Simulation summary

triclinic ZnTaVO6 in P1; PBEsol; average distance between Ta and its 2 nearest neighbours 1.805 Å